Computed values

- TiWMoAl [F-43m]: PBEsol enthalpy of formation -0.1 eV atom⁻¹
- monoclinic In2N4ScY [C2/m, No. 12]: HSE06 (remark: doubtful: it includes the strain energy of another functional's geometry) enthalpy of formation -0.9 eV atom⁻¹
- tetragonal ordered W0.5Mo0.5Al [P4mm, No. 99]: r2SCAN enthalpy of formation -0.2 eV atom⁻¹
- VPt4Pd2 [C2/m]: r2SCAN enthalpy of formation -0.3 eV atom⁻¹
- ZnInSn [F-43m]: r2SCAN+rVV10 enthalpy of formation 0.1 eV atom⁻¹
- orthorhombic Ir5Sc6 [Immm, No. 71]: AM05 (remark: doubtful: it includes the strain energy of another functional's geometry) enthalpy of formation -0.9 eV atom⁻¹
- monoclinic ordered Y2NiSi0.5Ge1.5 [Cm, No. 8]: r2SCAN (remark: doubtful: it includes the strain energy of another functional's geometry) enthalpy of formation -0.9 eV atom⁻¹
- monoclinic NbSi4Ti [C2/m, No. 12]: rVV10 (remark: doubtful: it includes the strain energy of another functional's geometry) enthalpy of formation -0.3 eV atom⁻¹
- cubic FeNiRh4S8 [F-43m, No. 216]: MACE-MPA-0 (machine-learned potential) enthalpy of formation -0.4 eV atom⁻¹
- monoclinic CuTe3TiTl [P2_1/m, No. 11]: PET-OMat-S (machine-learned potential) enthalpy of formation -0.5 eV atom⁻¹
- tetragonal AuGa2Pd2 [P4/mbm, No. 127]: r2SCAN+SOC (remark: doubtful: it includes the strain energy of another functional's geometry) enthalpy of formation -0.5 eV atom⁻¹
- NbPtSi [Pnma]: PBEsol enthalpy of formation -0.9 eV atom⁻¹
- monoclinic In2NO2PZn2 [Pm, No. 6]: HSE06 (remark: doubtful: it includes the strain energy of another functional's geometry) enthalpy of formation -0.7 eV atom⁻¹
- VSn [P6/mmm]: LDA (remark: doubtful: it includes the strain energy of another functional's geometry) enthalpy of formation -0.1 eV atom⁻¹
- monoclinic NiPd2Rh7 [C2, No. 5]: MACE-MPA-0 (machine-learned potential) enthalpy of formation 0.1 eV atom⁻¹
- monoclinic Rb2Se4Sn2Sr [C2/m, No. 12]: PET-OMat-S (machine-learned potential) enthalpy of formation -1.1 eV atom⁻¹
- BaRu2Ge2 [Fddd]: r2SCAN+SOC (remark: doubtful: it includes the strain energy of another functional's geometry) enthalpy of formation -0.5 eV atom⁻¹
- rhombohedral BiP3Rh4S4 [R3, No. 146]: HSE06 enthalpy of formation -0.8 eV atom⁻¹
- tetragonal CrPd3Pt12 [P4/mmm, No. 123]: r2SCAN enthalpy of formation -0.1 eV atom⁻¹
- monoclinic Ca3Sr4Zn2 [C2/m, No. 12]: SevenNet-l3i5 (machine-learned potential) (remark: doubtful: it relaxed to a cell whose proportions differ from the given one's by over 8%) enthalpy of formation -0.1 eV atom⁻¹
- monoclinic IRhSe [P2_1/m, No. 11]: r2SCAN (remark: doubtful: it includes the strain energy of another functional's geometry) enthalpy of formation -0.5 eV atom⁻¹
- cubic Br3Ca3P [Pm-3m, No. 221]: PET-OMAD-S (machine-learned potential) enthalpy of formation -1.9 eV atom⁻¹
- tetragonal TaW8 [I4/mmm, No. 139]: r2SCAN enthalpy of formation -0.1 eV atom⁻¹
- cubic Al2CuRu [Fm-3m, No. 225]: HSE06 (remark: doubtful: it includes the strain energy of another functional's geometry) enthalpy of formation -0.5 eV atom⁻¹
- hexagonal HfN6Nb4Ta [P-6m2, No. 187]: r2SCAN enthalpy of formation -1.4 eV atom⁻¹
- trigonal ordered Hf1.5Zr0.5WSi3C6 [P31m, No. 157]: PET-OMat-S (machine-learned potential) enthalpy of formation 0.0 eV atom⁻¹
- monoclinic O6SnTa2 [C2/m, No. 12]: OFR2 (remark: doubtful: it includes the strain energy of another functional's geometry) enthalpy of formation -2.5 eV atom⁻¹
- hexagonal CaIrSn [P-62m, No. 189]: HSE06 (remark: doubtful: it includes the strain energy of another functional's geometry) enthalpy of formation -0.6 eV atom⁻¹
- trigonal F3Pd [P321, No. 150]: PBEsol enthalpy of formation -1.2 eV atom⁻¹; vs measured: Pd2F6 (R-3): formation enthalpy = -967.4 kJ/mol (298.15 K, fluorine bomb calorimetry)
- SrBiO2Br [P21/m]: MACE-MPA-0 (machine-learned potential) enthalpy of formation -2.1 eV atom⁻¹
- tetragonal Cu2Fe4ScZr5 [I4/mmm, No. 139]: r2SCAN enthalpy of formation 0.0 eV atom⁻¹
- monoclinic Mo2Se3Te3W [Cm, No. 8], isolated sheet, 1 layer: MS0 (remark: doubtful: it includes the strain energy of another functional's geometry) enthalpy of formation -0.4 eV atom⁻¹